DFT results

non-crystalline SiO₂ with 4.1 surface OH per nm², reaction O-H* + (O)2Hf(NEtMe)2* → (O)3Hf(NEtMe)* + HNEtMe (later ligand exchange; following O-H* + Hf(NEtMe)4 → O-Hf(NEtMe)3* + HNEtMe and then O-H* + O-Hf(NEtMe)3* → (O)2Hf(NEtMe)2* + HNEtMe; the grafted Hf is bonded to two O of the surface), in-plane supercell area 1.45 nm² / r2SCAN+rVV10 (remark: may be largely strain; one patch of a glass that a learned potential made) / ZPE contribution to the reaction energy, taken to the separated products 0.03 eV
a fault with a vector of about [0.44 -0.38 0.5], which began as the Ni-rich antiphase boundary on (2 1 0) with displacement vector 1/2[1 -1 1] in CsCl-type NiAl / PBEsol (remark: not checked against measurements; it slid to another displacement vector as it relaxed) / antiphase boundary (APB) energy in equilibrium with elemental Al 1.555 J/m^2
CO₂ adsorbed on hydroxylated hexagonal La₂O₃(0001) with 10.0 OH per nm², molecular adsorption, coverage 0.83 nm⁻² / r2SCAN+rVV10 (remark: one of several forms of this termination; the surface is metastable, as it has a lower form; a bond of the surface opens) / Bader charge on the adsorbate (net, positive for electron loss) -0.31 e / VL shift upon adsorption 0.97 eV
CH₃C(CH₂)CH₃ transfer from adsorbed Ti(CH₃C(CH₂)CH₃)I3 to the Al-terminated Al₃Ti(110) surface to leave adsorbed TiI₃ / harmonic transition-state theory on r2SCAN+rVV10//rev-vdW-DF2 (remark: the same calculation in rev-vdW-DF2 missed its lab check on barriers; may include the slab's own magnetism; the saddle has no imaginary mode on a rigid slab) / 200 °C forward rate constant, log10(k/s⁻¹) 10.7 / 300 °C forward rate constant, log10(k/s⁻¹) 11.2 / 400 °C forward rate constant, log10(k/s⁻¹) 11.5
isolated neutral Si–Zr diatomic system, lowest potential curve found, separated-atom asymptote set to zero / scalar-relativistic PBE0 (remark: not checked against measurements) / pair potential V(r) at r = 0.5 Å 1109.5 eV / pair potential V(r) at r = 0.6 Å 621.8 eV / pair potential V(r) at r = 0.7 Å 380.0 eV / pair potential V(r) at r = 0.8 Å 248.3 eV / pair potential V(r) at r = 0.9 Å 166.5 eV / pair potential V(r) at r = 1 Å 109.4 eV
TaBr_ads + H_ads -> Ta_ads + HBr_ads on TaSi₂(101̄2) (Si-terminated) / rev-vdW-DF2 (remark: this method missed its lab check; the saddle is mainly another motion than the bond's breaking) / activation energy Ea (reference: reactants adsorbed separately) 2.78 eV
Ru (space group P63/mmc), Sb on Ru's site at the coherent twin boundary on (10-12) / RPBE on r2SCAN geometries (remark: not checked against measurements; the reference site may not be converged) / ΔE_seg (smaller-volume site in the fault plane, negative = segregation favored) -0.261 eV / E_seg at the most stable site near the fault, negative for binding -0.398 eV
gaseous TeO(OH)2, name: dihydroxooxotellurium / ωB97M-V//ωB97X-D3(BJ) / proportion of O 2p character in the vertically ionised molecular orbital 88 % / proportion of Te 5p character in the vertically ionised molecular orbital 4 % / proportion of Te 5s character in the vertically ionised molecular orbital 4 % / root-mean-square radius of the orbital emptied on vertical ionisation 1.4 Å
bare Si(100) p(2×2) surface with tilted dimers, Si atom (bonded to 3 C and Cl) of intact adsorbed SiMe3Cl, θ = 0.85 nm⁻² / r2SCAN ΔSCF on r2SCAN+rVV10 geometries (remark: its lab check passed, but had no case like this; at best metastable, as a reacted form is lower) / initial-state part of BE(Si 2p3/2) − BE(substrate Si 2p3/2) 1.17 eV
monoclinic HfO₂(1̄11) fluorinated to 18.3 F atoms/nm², surface Hf atom (bonded to 4 F and 4 O; 2.2 Å below the adsorbate-free surface's top heavy atom) beside reacted AlMe3 (split into CH3Al (on F) and C2H6 (with no bond to the surface)), θ = 0.76 nm⁻² / PBEsol ΔSCF on r2SCAN+rVV10 geometries (remark: its lab check passed, but had no case like this; the surface is metastable, as it has a lower form; other products may be lower; less sure, as electrons probably drifted into a level that the hole pulls down; less sure for a transition metal in a compound) / XPS chemical shift of Hf 4f7/2 from the substrate component 1.03 eV
clean copper (111) surface, bis(ethylcyclopentadienyl)ruthenium adsorbed on a full inhibitor layer of acetic acid (bound by AcOH → C2H3O2* + ½ H2; 6.7 per nm²), in-plane cell area 1.48 nm² / optB88-vdW//r2SCAN+rVV10 (remark: not checked against measurements) / E_ads of the molecule (negative = bound) -0.66 eV
a-InGaZnO₄ obtained at a quenching rate of 270 K ps⁻¹, Zn atom (bonded to 4 O; 3.60 Å from the defect) at interstitial H (charge -1; as a hydroxyl; nearest metals Zn at 2.4 Å, Zn at 2.5 Å, In at 2.7 Å, In at 2.8 Å and Ga at 3.2 Å) / r2SCAN (remark: such values missed their lab check; a learned potential made the glass; metals trap two of the electrons, and in HSE06 such forms are almost never as stable as charge +1) / C_Q(⁶⁷Zn) -30.0 MHz / η (EFG) 0.30